Simulation summary

Within HSE, SrSO₄ (Cmcm) is found to have an electron complexity factor (HSE06) of 1, an effective mass m* of electrons along the axis of smallest mass from the HSE06 hybrid functional of 0.49 m0, a HSE06 electron effective mass along the heaviest direction of 0.54 m0, a minimum vertical separation between the two lowest conduction bands near the CBM (HSE06) of 2.07 eV, an assured Nv*K* for electrons (HSE06) of 1 and an assured m*_DOS,e (HSE06) of 0.51 m0.
SnTe₃O₈ (Ia3̄) was studied in HSE, where its electron complexity factor (HSE06) equals 0.9, its effective mass m* of electrons along the axis of smallest mass from the HSE06 hybrid functional equals 0.78 m0, its HSE06 electron effective mass along the heaviest direction equals 0.78 m0, its minimum vertical separation between the two lowest conduction bands near the CBM (HSE06) equals 0.30 eV, its assured Nv*K* for electrons (HSE06) equals 0.9 and its assured m*_DOS,e (HSE06) equals 0.75 m0.
Within HSE, mullite-type Bi₂Al₄O₉ is found to have an electron complexity factor (HSE06) of 1.1, an effective mass m* of electrons along the axis of smallest mass from the HSE06 hybrid functional of 0.52 m0, a HSE06 electron effective mass along the heaviest direction of 1.32 m0, a minimum vertical separation between the two lowest conduction bands near the CBM (HSE06) of 0.56 eV, an assured Nv*K* for electrons (HSE06) of 1.1 and an assured m*_DOS,e (HSE06) of 0.69 m0.
BeSiN₂ (Pbam) was studied in HSE, where its electron complexity factor (HSE06) equals 2, its effective mass m* of electrons along the axis of smallest mass from the HSE06 hybrid functional equals 0.38 m0, its HSE06 electron effective mass along the heaviest direction equals 0.61 m0, its minimum vertical separation between the two lowest conduction bands near the CBM (HSE06) equals 1.34 eV, its assured Nv*K* for electrons (HSE06) equals 2 and its assured m*_DOS,e (HSE06) equals 0.79 m0.